DFT results

Calculations on a free-standing ZrO$_{2}$ slab (parent phase: polar orthorhombic Pca21, orientation: (011), cation layers: 5) (polar c axis, bare surfaces) with HSE06 on r2SCAN+rVV10 geometries (remark: this method missed its lab check; it may have no barrier to the lower form; only metastable; the k-mesh can miss a band edge) yield an ionization energy (IE) from the bulk VBM at the face with positive polarization charge of 6.18 eV and an ionisation energy I from bulk E$_{v}$ at the surface with negative bound charge of 7.61 eV. With HSE06 on r2SCAN+rVV10 geometries, we obtain for a free-standing (010) film of 6 cation layers cut from monoclinic (P21/c) Hf0.5Zr0.5O2 (Hf and Zr in alternate planes, with 1 × (O replaced by 2 F) on each face per 27 Å² cell) (remark: not checked against measurements; the k-mesh can miss a band edge) an ionization energy (IE) on the side with the higher vacuum energy of 9.14 eV, an ionisation energy on the lower-vacuum-level side of 8.85 eV, a depth of the conduction band minimum below the higher of the two surface vacuum levels of 3.55 eV, an electron affinity (E$_{vac}$ − E$_{C}$), lower-E$_{vac}$ surface of 3.26 eV and a calculated bandgap (counting any surface states) of 5.59 eV.